Computed values

## Ba8SnO6 in Amm2
r²SCAN results
volume: 27.3 Å³ per atom

## LiSr4AsTe2Se in P63/mmc, no. 194
r²SCAN+rVV10 results
density: 4.57 g/cm³
energy above competing phases: 16 meV/atom
cohesive energy: 4.07 eV/atom

## Heusler MgNi2In, (3 3 1) face, without spin polarization
r²SCAN results
work function: 4.10 eV

## TiVO4(OH) in P21/c, no. 14
r²SCAN+U+rVV10 results
magnetic moment: 0.00 μB per atom

## PtInPb in F-43m, no. 216
r²SCAN results
volume: 23.7 Å³ per atom

## PtRuP8F24 in Cmm2, no. 35
HSE06+D3 results
theoretical least direct gap: 3.40 eV
theoretical band gap with spin-orbit coupling: 2.16 eV
density: 2.96 g/cm³
energy above competing phases: 91 meV/atom

## Ag2ScInS4 in I-4, no. 82
r²SCAN+rVV10 results
magnetic moment: 0.00 μB per atom

## ThZrBi in I4/mmm, (110) surface
r²SCAN+rVV10 results
surface energy: 1.44 J/m²

## Tl3TeO3F3 in R3m, no. 160, (11-20) face
r²SCAN results
surface energy: 0.23 J/m²

## ErScAl in I4/mmm, interstitial N
r²SCAN results
remark: 4f moments left out
binding energy of one added N atom: 4.27 eV
volume that one added N atom takes up: 0.9 Å³
change of the cell's net moment with one N atom added: 0.00 μB

## SrLaIrH6Te in P2/m, (110) surface
r²SCAN results
surface energy: 0.41 J/m²

## Li10BaLa4Al4SiO20 in Cm
PBEsol, at the ground state's structure results
estimated depth of Ce³⁺'s 5d level below the conduction band: 0.78 eV

## Ti5Os8Ge3 in Pm-3m, no. 221
r²SCAN results
bulk modulus: 274 GPa

## Mg3Se2S in Immm
the study of doping limits (r²SCAN+rVV10, against HSE06's band edges) results
p-type doping limit above the valence-band top: -0.10 eV
n-type doping limit below the conduction-band bottom: -0.16 eV
higher doping limit: -0.10 eV

## Y3SiTe2 in I4/mmm, no. 139
r²SCAN+rVV10 results
volume: 27.9 Å³ per atom

## FeSi-type OsSi in P213, no. 198, compare: mixture
LDA against the same mixture relaxed again results
energy in LDA above the mixture of its competing phases: 15 meV per atom